Calculated properties

[rMS-RPBEl] Ca2Zn2SiGe [P-6m2], neutral Ca vacancy (V_{Ca}), calculated in a cell of 24 atoms: mean density of states in a window of roughly ±0.4 eV centred on EF = 0.384 states/eV per atom